First-principles data

compound, symmetry, system, method, theoretical band-gap energy [eV]
CH₄, C2/c, P = 8 GPa, PBEsol+D3, 8.27